Simulation summary

| Compound | Symmetry | Case | Theory | Result |
|---|---|---|---|---|
| Sc3Ag3Au2 | P-62m | - | r2SCAN | Sc 3d projected DOS at the Fermi level (states/eV per Sc atom) 0.89; Ag 4d projected DOS at the Fermi level (states/eV per Ag atom) 0.048; Au 5d projected DOS at the Fermi level (states/eV per Au atom) 0.046 |
| TlMgMnCl₅ | C2/c, monoclinic | - | HSE06 | max abs(m) in Mn atomic spheres 4.35 μ_B |
| Bi3Te2Se | P-3m1 | - | r2SCAN+rVV10 | mean net atomic charge of Bi from Bader analysis 0.60 e; mean net atomic charge of Te from Bader analysis -0.46 e; mean net atomic charge of Se from Bader analysis -0.87 e |
| SrSb2F12 | C2 | - | r2SCAN+rVV10 | density-of-states mass m_d* for holes 15 m₀; 300 K effective density of valence-band states N_V 1.5e+21 cm⁻³; ΔE(VB1–VB2) 0.00 eV |
| Ba3Te2Se | P-3m1 | - | GW (G0W0@r2SCAN) | calculated direct band gap 3.44 eV; VBM quasiparticle weight Z 0.78; quasiparticle weight at the conduction band minimum 0.81; calculated E_g (with SOC) 2.82 eV; calculated smallest same-k valence-to-conduction gap with SOC 3.23 eV |
| TiCoIn₅ | P4/mmm, tetragonal | - | r2SCAN | heat of formation -0.05 eV per atom |
| Ni₈GaSi₂ | C2/m, monoclinic | - | r2SCAN | single-crystal elastic constant C46 14.1 GPa |
| SrCe₂S₄ | I4̄2d, tetragonal | - | r2SCAN | ⟨V_Bader⟩(Sr) 17.6 Å^3; ⟨V_Bader⟩(Ce) 20.0 Å^3; ⟨V_Bader⟩(S) 27.5 Å^3 |
| C16H11FO4 | P-1 | - | r2SCAN+rVV10 | average electron effective mass 3.30 m₀ |
| Rb2Na2BaF7 | C2/m | - | r2SCAN | density of states effective mass for electrons 18 m₀; effective conduction band density of states (300 K) 1.9e+21 cm⁻³; valence-band hole effective mass 7.7 m₀; density-of-states mass m_d* for holes 18 m₀; 300 K effective density of valence-band states N_V 2e+21 cm⁻³; spacing between the uppermost valence band and the next one of like spin 0.00 eV |
| La2IrPd3Sb4 | P-4m2 | - | r2SCAN | optical reflectivity R at 450 nm 44 %; optical reflectivity R at 550 nm 47 %; optical reflectivity R at 633 nm 49 %; optical reflectivity R at 650 nm 48 % |
| TiVSnC | P3̄m1, trigonal | - | r2SCAN | electronic DOS at the Fermi energy 0.46 per eV per atom |
| La₂Pd₂Al | Immm, orthorhombic | - | r2SCAN | ⟨V_Bader⟩(La) 23.3 Å^3; ⟨V_Bader⟩(Pd) 25.2 Å^3; ⟨V_Bader⟩(Al) 19.4 Å^3 |
| Ag2TeO4 | Pbam | - | r2SCAN | B/G ratio 5.85; compressional wave velocity 4.15 km/s; transverse speed of sound 1.55 km/s; average elastic wave velocity v_m 1.76 km/s; Θ_D 220 K; minimum lattice thermal conductivity 0.71 W/(m K) |
| KCuThSe₂S | Cmcm, orthorhombic | - | r2SCAN+rVV10 | number of electrons in occupied 3p states per K atom 6.0; occupied K 3p band center relative to the valence band maximum -13.37 eV; number of electrons in occupied 3d states per Cu atom 9.7; occupied Cu 3d band center relative to the valence band maximum -1.54 eV; number of electrons in occupied 6d states per Th atom 2.4; number of electrons in occupied 5f states per Th atom 0.7 |
| TbAgPb | P6₃mc, hexagonal | - | r2SCAN | optical reflectivity R at 450 nm 49 %; optical reflectivity R at 550 nm 55 %; optical reflectivity R at 633 nm 58 %; optical reflectivity R at 650 nm 58 % |
| arsenopyrite-type RuSbTe | P21/c | - | r2SCAN shifted to the HSE06 gap | refractive index n along [010] at λ = 589 nm 4.70; n(589 nm) nearly ⊥ ab 4.89; index of refraction at 589 nm along a principal axis tilted 7° from a 5.49 |
| Tl₂CaCdF₆ | P4/mmm, tetragonal | - | r2SCAN | density of states effective mass for electrons 0.58 m₀; effective conduction band density of states (300 K) 1.1e+19 cm⁻³; ΔE to next CB 2.27 eV; valence-band hole effective mass 1.0 m₀; density-of-states mass m_d* for holes 2.2 m₀; 300 K effective density of valence-band states N_V 8.3e+19 cm⁻³ |
| Ti₂Sn | I4/mmm, tetragonal | 119Sn Mössbauer resonance | r2SCAN | Sn IS vs. CaSnO₃ or SnO₂ 1.67 mm/s; QS(Sn) 0.59 mm/s; EFG V_zz (Sn) -6.93 ×10²¹ V/m²; EFG asymmetry (Sn) 0.40 |
| Ba₂PdSe | Cmcm, orthorhombic | - | r2SCAN+rVV10 | ratio of absorption cross-section to particle volume for a small sphere suspended in water at wavelengths of 400 to 700 nm 16 μm²/μm³; ratio of absorption cross-section to particle volume for a small sphere suspended in water at wavelengths of 700 to 1350 nm 7.5 μm²/μm³ |
| HoMoC₂ | Pnma, orthorhombic | - | r2SCAN | worst-axis ρ_0λ 26.6 ×10⁻¹⁶ Ω m² |
| TaVFe₂Sb₂ | Pm, monoclinic | - | r2SCAN shifted to the HSE06 gap | index of refraction at 589 nm along a principal axis tilted 32° from a 5.70; refractive index n along [010] at λ = 589 nm 5.79; refractive index at 589 nm at 52° to the c axis 5.90 |
| CoNi₁₄In | Amm2, orthorhombic | - | r2SCAN | heat of formation 0.06 eV per atom |
| BaICl | Pnma, orthorhombic | - | r2SCAN+rVV10 shifted to the HSE06 gap | refractive index n_a at 589 nm 1.99; refractive index n along [010] at λ = 589 nm 2.00; refractive index for 589 nm light polarised parallel to the c-axis 1.98 |